DFT results

According to PBE, tetragonal Sn2SeS [P4/mmm, tetragonal] (remark: doubtful: it includes the strain energy of another functional's geometry) has an energy of mixing from SnSe and SnS in the Fm-3m structure of 13.71 meV/atom.